Computed values

We ran r²SCAN+D3(BJ) on ZnSn3O4 [I4mm] (remark: doubtful: the cell is unstable against strain in DFT) and found that its elastic stiffness c11 is 187.7 GPa, its elastic stiffness c12 is 0.77 GPa, its elastic stiffness c13 is 7.13 GPa, its elastic stiffness c33 is 37.34 GPa and its elastic stiffness c44 is 5.38 GPa.

When RuSi$_2$ [#225] is calculated with CHGNet 0.3.0 (machine-learned potential) (remark: doubtful: the cell is unstable against strain in DFT), the elastic stiffness c11 is 157.7 GPa, the elastic stiffness c12 is 173.2 GPa and the elastic stiffness c44 is 7.24 GPa.

We ran PET-OMat-S (machine-learned potential) on AgInSn$_2$ [#164] and found that its elastic stiffness c11 is 44.85 GPa, its elastic stiffness c12 is 44.99 GPa, its elastic stiffness c13 is 17.42 GPa, its elastic stiffness c33 is 49.68 GPa and its elastic stiffness c44 is 6.85 GPa.

When GaScO$_3$ [#160] is calculated with RPBE (remark: doubtful: the cell is unstable against strain in DFT), the elastic stiffness c11 is 217.1 GPa, the elastic stiffness c12 is 207.1 GPa, the elastic stiffness c13 is 54.33 GPa, the elastic stiffness c33 is 251.0 GPa and the elastic stiffness c44 is 47.86 GPa.